DFT results

Formula & Space group & Method & Result \\
\hline
CaBiAuSe$_{3}$ & P2$_{1}$/m & r²SCAN+rVV10 & C11 90.2 GPa; C12 48.9 GPa; C13 26.7 GPa; C22 108 GPa; C23 26.0 GPa; C33 82.3 GPa \\
Ti$_{2}$GaGe$_{3}$ & Amm2 & DFT (r2SCAN) & C11 250 GPa; C12 97.1 GPa; C13 58.0 GPa; C22 229 GPa; C23 57.2 GPa; C33 186 GPa \\
RuC$_{3}$O$_{3}$Br$_{2}$ & C2/m & r²SCAN+rVV10 & C46 0.1 GPa \\
MgAgSn2 & P4/mmm & DFT (r2SCAN) & C11 74.6 GPa; C12 61.4 GPa; C13 42.3 GPa; C33 96.7 GPa; C44 7.4 GPa; C66 14.3 GPa \\
BaLaCuO$_{4}$ & I4mm & DFT (r2SCAN) & C11 240 GPa; C12 72.4 GPa; C13 91.5 GPa; C33 154 GPa; C44 64.7 GPa; C66 70.5 GPa \\
ScZrFeSi$_{2}$ & C2/m & DFT (r2SCAN) & C44 95.3 GPa; C55 81.6 GPa; C66 102 GPa; C15 -11.1 GPa; C25 2.5 GPa; C35 8.8 GPa \\
Sr$_{2}$Ni$_{2}$As$_{2}$N & C2/m & DFT (r2SCAN) & C46 5.6 GPa \\
ZrPd$_{3}$Au$_{2}$ & Cmmm & DFT (r2SCAN) & C11 229 GPa; C12 136 GPa; C13 145 GPa; C22 232 GPa; C23 137 GPa; C33 236 GPa \\
NiIr & I4$_{1}$/amd & DFT (r2SCAN) & C11 405 GPa; C12 235 GPa; C13 224 GPa; C33 489 GPa; C44 178 GPa; C66 190 GPa \\
ordered InSb$_{0.5}$P$_{0.5}$ & Cm & r²SCAN+rVV10 & C44 32.4 GPa; C55 28.2 GPa; C66 21.3 GPa; C15 2.6 GPa; C25 7.2 GPa; C35 -10.5 GPa \\
Rh$_{2}$CuSn$_{4}$ & R-3m & DFT (r2SCAN) & C11 147 GPa; C12 95.3 GPa; C13 79.2 GPa; C33 185 GPa; C44 51.4 GPa; C14 0.9 GPa \\
Mg$_{4}$AuIn$_{2}$ & I4/mmm & DFT (r2SCAN) & C11 89.4 GPa; C12 32.3 GPa; C13 40.8 GPa; C33 74.3 GPa; C44 23.3 GPa; C66 28.2 GPa \\